DFT results

compound & symmetry & case & method & remark & result \\
\hline
BaSrFeBiO6 & F-43m & +0.5% uniaxial strain along [110] & PBEsol & not the ground state & density 7.103 g/cm³; mean distance to the nearest neighbour 2.082 Å; shortest distance from Sr to its first shell of neighbours 2.746 Å; longest distance from Sr to its first shell of neighbours 3.061 Å; mean transverse strain -0.189 % \\
InB₇P₈ & Pmm2, no. 25 & at p = 6 GPa & r2SCAN+D3(BJ) & - & density of states within about 0.4 eV of the Fermi level 0.084 states/eV per atom \\
ordered Hf₀.₅Zr₀.₅SnS₄ & P3m1, no. 156 & (0001) plane strained biaxially by +1.6% & GLLB-SC & - & hole mass (harmonic mean over directions) 0.727 m_e \\
GeSi2C2 & R3m & at 0.5 GPa & LDA & - & calculated band gap 0.0 eV \\